Simulation summary

Task: estimate the GGA-PBE result for the ordered In0.2Ga0.8As (100) surface (Imm2, No. 44) (8.3-Å-thick slab).
Answer: mean NN distance 2.491 angstrom, film thickness t from the outermost nuclear positions 6.830 angstrom and minimum distance between any two atoms 2.456 angstrom

Q: What does HSE06@PBE give for a neutral Ge-site vacancy (V_Ge) in GeSi2O6 (C2, No. 5) (36-atom host supercell)?
A: The calculated max. energy gap near EF is 3.703 eV, the calculated gap between the highest occupied and lowest unoccupied levels is 1.062 eV, the M_tot per cell is 4 μB and the largest atomic spin magnetic moment is 0.535 μB.

Q: What does GGA-PBEsol give for Ni2Cu5 (C2/m, No. 12)?
A: The formation energy per atom is 0.01 eV atom⁻¹.

Q: What does HSE03 give for a free-standing 2D crystal of WS2?
A: The calculated max. energy gap near EF is 2.179 eV and the calculated gap between the highest occupied and lowest unoccupied levels is 2.179 eV.

Q: What does DFT-LDA give for Sn substituting for Ga (Sn_Ga) (next to 1 Ga and 3 S) in InGa3Se3S (P3m1, No. 156) (sublattice concentration 1/12) (remark: doubtful)?
A: The M_tot per cell is 0.001 μB and the largest atomic spin magnetic moment is 0.000 μB.

Q: What does PET-OMAD-S (machine-learned potential) give for Pb substituting for Li (Pb_Li) in Li2CuP (P63/mmc, No. 194) (sublattice concentration 1/16)?
A: The substitution energy E_sub is 2.72 eV.

Task: estimate the MACE-MPA-0+D3(BJ) (machine-learned potential) result for a free-standing 2D crystal of ordered SnSe1.25S0.75 (Cm, No. 8) (1 monolayer).
Answer: formation energy per atom -0.37 eV atom⁻¹

Experimentally, CdO (Fm-3m) has a mean surface energy of 0.5 J/m² (rough surface enthalpy from heat of dissolution of powder, heat of solution calorimetry).
Task: estimate the GGA-PBEsol result for the CdO (110) surface (F-43m, No. 216) (5.4-Å-thick slab).
Answer: surface energy σ 0.84 J/m²